Calculated properties

formula & case & functional & remark & strongest-binding-site segregation energy, relative to the most stable site in bulk Mo (negative if bound) [eV] \\
\hline
Ru in bcc Mo (at the Σ13 (510)[001] STGB) & 1.32 solute atoms per nm² & r²SCAN & this method missed its lab check & -0.91 \\